Calculated properties

| Compound | Space group | Functional | Remark | Result |
|---|---|---|---|---|
| Al₆P₂As₃Sb | P4̄m2, no. 115 | hybrid DFT (HSE06) | - | heat of formation -0.58 eV atom⁻¹ |
| WAl | Pm3̄m, no. 221 | DFT (PBEsol) | - | ρ_calc 11.71 g cm⁻³; mean nearest-neighbour distance 2.688 Å; cell parameter a 3.104 Å; shortest interatomic distance involving W 2.688 Å |
| Rb₂CrBr₄ | I4/mmm, no. 139 | DFT (PBEsol) | without LO-TO splitting | highest Γ-point phonon frequency 221 cm^-1 |
| CdNbAu₂ | P4/mmm, no. 123 | hybrid DFT (HSE06) | - | heat of formation -0.16 eV atom⁻¹ |